Simulation summary

Ti2Si (space group I4/mcm)
functional: r²SCAN, harmonic
r2SCAN frequency of the lowest optical mode at Γ (negative values denote imaginary frequencies): 167 1/cm
r2SCAN wavenumber of the highest optical mode at Γ excluding the non-analytical term: 453 1/cm
lowest phonon frequency at cell-doubling wave vectors from r2SCAN (negative values denote imaginary modes): 118 1/cm
largest imaginary phonon frequency (r2SCAN, given as negative, 0 if none): 0 1/cm
maximum phonon energy ħω_max (r²SCAN): 453 1/cm
phonon DOS centroid (r2SCAN): 269 1/cm

Ir4PbBa3K8O16 (space group Fmm2)
functional: harmonic phonons (r²SCAN, with PBEsol+U's Born charges)
r2SCAN frequency of the lowest optical mode at Γ (negative values denote imaginary frequencies): 27 1/cm
r2SCAN wavenumber of the highest optical mode at Γ excluding the non-analytical term: 749 1/cm
lowest phonon frequency at cell-doubling wave vectors from r2SCAN (negative values denote imaginary modes): 21 1/cm
largest imaginary phonon frequency (r2SCAN, given as negative, 0 if none): 0 1/cm
maximum phonon energy ħω_max (r²SCAN): 749 1/cm
phonon DOS centroid (r2SCAN): 249 1/cm